Calculated properties

Zn3As2O8 (space group P21/c) by r2SCAN => frequency-pressure slope of the highest phonon mode 6.0 cm-1/GPa, −∂ln ν/∂ln V for the topmost phonon mode 0.44, minimum mode Grüneisen parameter for frequencies at or above 50 cm-1 -1.5, volumetric elastic modulus 66 GPa
Cr3AlMg2S8 (space group R-3m), T = 600 K by r2SCAN => frequency at which the normalised accumulated lattice thermal conductivity reaches 50% 64 1/cm, frequency at which the normalised accumulated lattice thermal conductivity reaches 90% 180 1/cm